First-principles data

formula & theory & valence offset (film less substrate) [eV] & conduction offset (film less substrate) [eV] \\
\hline
P63/mmc MoTe2(0001) on C2/m As2Te3(001), fit 2 & r2SCAN+rVV10 with HSE06 band edges & -0.345 & 0.199 \\
film of cubic KBr (100) on cubic KHgF3 (100) & r2SCAN+rVV10 with HSE06 band edges & -0.0240 & 3.33 \\